DFT results

When sulvanite NbCu3S4 is calculated with r2SCAN+rVV10, the hole effective mass in the heaviest direction is 0.95 m_0, the VB1–VB2 splitting at the VBM is 0.00 eV, the smallest splitting between the lowest and next conduction bands near the conduction band minimum is 0.53 eV and the minimum vertical separation between the two highest valence bands near the VBM is 0.00 eV.
When AlCoNd2O6 (space group R-3, rhombohedral) is calculated with r2SCAN+U (remark: 4f levels left out), the calculated VBM–CBM gap is 2.80 eV.
When Sn2I3Br (space group R-3m, rhombohedral) is calculated with HSE06 hybrid DFT, the calculated Eg (direct) is 2.24 eV.
We ran r2SCAN+rVV10 on TaTiO4 (space group Cmmm, orthorhombic) and found that its mass density is 7.28 g/cm³, its energy above the convex hull of competing phases is 27 meV per atom, its cohesion energy is 7.28 eV atom⁻¹ and its electronic density of states at the Fermi level N(EF) is 0.38 per eV per atom.
We ran r2SCAN+rVV10 on alpha-BaSnP2O8 and found that its total (electronic + ionic) dielectric constant is 9.3.
We ran r2SCAN meta-GGA on AgCsCl2 (space group Cmcm, orthorhombic) and found that its mass density is 4.30 g/cm³, its energy above the convex hull of competing phases is -4 meV per atom and its cohesion energy is 3.01 eV atom⁻¹.
When PbI2 (space group P-62m, hexagonal) is calculated with r2SCAN+rVV10, the mass density is 7.10 g/cm³, the energy above the convex hull of competing phases is 84 meV per atom and the cohesion energy is 2.65 eV atom⁻¹. When PbI2 (2H, P-3m1) is measured, the density is 6.16 g/cm³. When PbI2 (P-3m1) is measured, the cohesive energy is 139.7 kcal/mol.
We ran r2SCAN meta-GGA on SrBaNH (space group R3m, rhombohedral) and found that its r2SCAN high-frequency relative permittivity is 5.85.